Calculated properties

Crystal, Space group, System, Method, Remark, Density of states within about 0.4 eV of the Fermi energy [states/eV per atom]
Zr2InC, R-3m, "tin substituting for indium, 1 in 7", DFT-HSE06, -, 0.220
MoCu, P4/mmm, "niobium substituting for molybdenum, 1 in 16", mBEEF, -, 0.685
Nb2MoSe6, P-1, "neutral niobium-on-molybdenum antisite defect, 36-atom cell", GFN1-xTB (tight binding), doubtful: it relaxed to a cell whose proportions differ from the given one's by over 8%, 0.723
Ti5Mo3C2N2, C2, -, DFT-HSE06, -, 0.436